DFT results

Formula; Symmetry; Case; Functional; Remark; Result
Ni-Cu compound Ni₃Cu; C2/m, #12; Zn-for-Cu substitution, 1 in every 9 substituted; r²SCAN; -; "cell length a 4.292 Å; lattice constant b 2.473 Å; cell length c 8.227 Å; avg. dopant–NN distance (12 neighbors) 2.502 Å; relative variation of the volume per atom 0.394 %"
MgAl3Sc2Cd2; Immm; -; LAK; -; near-Fermi-level density of states (DOS, window half-width ≈ 0.4 eV) 0.430 states/eV per atom
Mo₂Ta₂SSe₆I; Cm, #8; far configuration; r²SCAN; doubtful: it includes the strain energy of another functional's geometry; pair interaction energy E_int (negative values indicate attraction) 0.183 eV
tantalum vanadium nitride (Ta₂V₂N₃); Fmmm, #69; -; PET-OMat-S (machine-learned potential); -; energy of mixing ΔE_mix (reference states: V₄N₃ and Ta₄N₃, both in space group I4/mmm) 2.626 meV/atom
iridium palladium arsenide (IrPd₃As₈); R3̄, #148; (0001) surface plane, film thickness 6.9 Å; r²SCAN; doubtful: the cells may differ in a second way, such as a distortion that only some of them made, so their differences needn't come from the stated change; specific surface energy 1.4 J/m2
Na4BrI3; Pm-3m; neutral Br vacancy, 32-atom cell, from the pure elements; vdW-DF; -; E_form 4.9 eV
Ni₂La₂GeSi; P4mm, #99; Ga-for-Si substitution, 1 in every 4 substituted; r2SCAN-L; -; near-Fermi-level density of states (DOS, window half-width ≈ 0.4 eV) 0.813 states/eV per atom
titanium telluride (TiTe₂); P6₃mc, #186; two-dimensional structure, 4-layer-thick film; r2SCAN+D3(BJ); -; cleaving energy 0.4 J/m2
Sc-Ru-Pd compound Sc₅RuPd₄; P4/mmm, #123; (110) surface plane, film thickness 4.6 Å; r2SCAN+SOC; -; work function 3.6 eV
lanthanum bismuth oxide (La₂BiO₂); I4/mmm, #139; Se-for-O substitution, 1 in every 10 substituted; r²SCAN; -; "cell length a 4.158 Å; cell length c 14.37 Å; avg. dopant–NN distance (4 neighbors) 2.728 Å; relative variation of the volume per atom 4.963 %"
Sc3Mn2PdGe3; Amm2; neutral Sc vacancy (site 1 of 2), 36-atom cell, from the pure elements; r²SCAN; "not the ground state; doubtful"; E_form 3.6 eV
Zr-Ti-Pd compound ZrTiPd; P4/mmm, #123; neutral vacant Zr site, pure-element reservoirs, 54-atom supercell; MACE-MPA-0 (machine-learned potential); -; E_form 2.6 eV
Sr-Ca-Mg-In compound Sr₃CaMgIn₃; R3m, #160; -; r²SCAN; -; "transverse sound velocity v_t of the polycrystalline aggregate 2.100 km/s; θ_D from elastic constants 216.8 K"
Sc2PBi; R-3m; (11-20) surface, 5.7 Å film; GGA-PBEsol; -; specific surface energy 1.3 J/m2
Sc₆GeTe₅(010) slab; C2/m, #12; film thickness 12.2 Å; HSE; -; near-Fermi-level density of states (DOS, window half-width ≈ 0.2 eV) 0.482 states/eV per atom
cadmium mercury zinc sulfide (Cd₃Hg₂Zn₂S₇); Cm, #8; Ga-for-Hg substitution (site 1 of 2), 1 in every 6 substituted; HSE; doubtful: it includes the strain energy of another functional's geometry; ΔE_sub -0.6 eV
L12 InPt₃; -; Au-for-In substitution, 1 in every 8 substituted; HSE; -; ΔE_sub 2.6 eV
Au-In-Sn compound AuInSn; F4̄3m, #216; -; LDA; -; volume per atom 24 Å^3/atom
BaAu2Al3; C2/m; (110) surface, 12.5 Å film; r²SCAN; -; near-Fermi-level density of states (DOS, window half-width ≈ 0.2 eV) 0.448 states/eV per atom
Pt₃VS₄Se₄; -; two-dimensional structure; r2SCAN+rVV10; doubtful; VBM depth below vacuum 5.7 eV
hafnium nickel silicide (Hf₃Ni₂Si₄); C2/m, #12; (010) surface plane, film thickness 7.8 Å; HSE; -; work function 4.4 eV
Ta-Co-Al compound TaCo₂Al; Fm3̄m, #225; W-for-Al substitution, 1 in every 8 substituted; GGA-PBEsol; -; ΔE_sub 2.5 eV
Ag2Ga; P2/m; -; GGA-PBEsol; -; near-Fermi-level density of states (DOS, window half-width ≈ 0.4 eV) 0.306 states/eV per atom
titanium germanide (Ti₂Ge); I4/mcm, #140; -; LDA; doubtful: it includes the strain energy of another functional's geometry; E_f -0.6 eV per atom